DFT results

Crystal	Space group	Functional	Result
BaCuO2	P3121	DFT-PBEsol	DOS near E<sub>F</sub> (about ±0.4 eV) 0.593 states/eV per atom; shear modulus (VRH average) 30.08 GPa; Young's modulus (Voigt–Reuss–Hill average) 80.63 GPa; C<sub>11</sub> 119.5 GPa; C<sub>12</sub> 63.12 GPa; C<sub>13</sub> 67.50 GPa
Hf3Zr3CoIn2	P-62m	DFT-PBEsol	volume per atom 20.4 Å3/atom